DFT results

Cl on O's site in amorphous InGaZnO4 of low density (5.24 g/cm³), at an O site originally bonded to Ga at 1.84 Å, Ga at 1.84 Å, Zn at 2.04 Å | HSE06 (relaxed in HSE06) (remark: a learned potential made the glass; not checked against measurements; one site in one model) | reaction energy for filling the oxygen vacancy with ½Cl₂ (charge state 0 → +1, Fermi level at the CBM, negative if favorable) -1.39 eV | reaction energy for filling the oxygen vacancy with ½Cl₂ (charge state +2 → +1, Fermi level at the CBM, negative if favorable) -2.41 eV